the aqueous cleavage of the Sn-O bond of Sn(CH3)(OH)2-OSn(OH)2CH3 (a cluster model of a tin-oxo resist) by H2PO4⁻ (pathway with the entering group first bound to the metal, at 1 M etchant with 3 more explicit waters) was studied in LC-ωPBE-D3(BJ)/SMD//B3LYP-D4 (remark: this method missed its lab check; includes the metal's uptake of water; the metal may hold too few waters; forms with a further bridge, which can be much lower, were left out), where its Gibbs energy of the reactant complex relative to the separated reactants (25 °C) equals -18.1 kJ/mol, its Gibbs energy of the first intermediate relative to the separated reactants (with the bond whole and a new group other than water on the metal, 25 °C) equals -46.0 kJ/mol, its Gibbs energy of the second intermediate relative to the separated reactants (with the bond whole and a new group other than water on the metal, 25 °C) equals -28.0 kJ/mol, its Gibbs energy of the third transition state relative to the separated reactants (Sn-O breaks, 25 °C) equals -9.1 kJ/mol and its Gibbs energy of the product complex relative to the separated reactants (25 °C) equals -14.6 kJ/mol.